Calculated properties

crystal, space group, system, method, result, experiment
2H-tin disulfide, "P-3m1, trigonal", -, r2SCAN+rVV10, volume 23 Å³/atom, -
rhombohedral ZnGaSbTe, "R3m, rhombohedral", -, r2SCAN+rVV10, lattice thermal conductivity in its best direction at 300 K by the Boltzmann equation in r2SCAN 16.76 W/(m K), -
tetragonal Mg2SnGeAs4, "I-4, tetragonal", -, r²SCAN, theoretical band gap 1.1 eV, -
monoclinic PtAs, "P21/c, monoclinic", -, r²SCAN, density 12.44 g/cm³; energy above competing phases 74 meV/atom; cohesive energy 4.65 eV/atom; states at Fermi level 0.32 per eV per atom, -
monoclinic FeCo4Al, "C2/m, monoclinic", (101) surface plane, r²SCAN, surface energy 2.4 J/m2, -
tetragonal GaSb (gallium antimonide), "I4/mmm, tetragonal", -, r²SCAN, bulk modulus 60 GPa, "GaSb (zincblende, F-43m): bulk modulus 57 GPa"
orthorhombic Ta3WTe2S6, "Imm2, orthorhombic", -, r²SCAN, ratio of the second-greatest to the greatest of the three principal plasma energies 0.85; share of sunlight that a flat surface absorbs 67 %; plasmonic quality −ε1/ε2 at 1550 nm 0.00; reflectance at 1550 nm 48 %; contrast of the reflectance between polarisations at 1550 nm 18 points, -
tetragonal Zr3Si, "P42/n, tetragonal", (310) surface plane, r²SCAN, work function 3.4 eV, -
BaHgS2, Pmc21, (121) surface, r²SCAN, surface energy 0.4 J/m2, -
tetragonal ZnGa2GeN4, "I-42m, tetragonal", -, "AMSET without the carriers' screening of phonons (r2SCAN's bands fitted to HSE06's, with spin-orbit coupling)", share of polar phonons in the pure crystal's scattering of electrons at 900 K 97 %; ratio of the best axis's peak power factor with electrons at 900 K by AMSET to the worst axis's at that doping 1.0; peak power factor with electrons at 900 K by AMSET along the best axis 5.1 μW/(cm K²); conductivity with 10¹⁹ electrons per cm³ at 900 K by AMSET 84 S/cm; mobility with 10¹⁹ electrons per cm³ at 900 K by AMSET 53 cm²/(V s), -
CaY2Pd3Al3, Amm2, -, "phonons alone in r2SCAN, at 300 K", "mean free path of electrons at 300 K in r2SCAN, with any correction for spin-orbit coupling 4.3 nm; phonon-limited resistivity at 300 K 37.74 μΩ cm", -
CaCu5-type SrPt5, -, (30-31) surface plane, r2SCAN+rVV10, surface energy 1.9 J/m2, -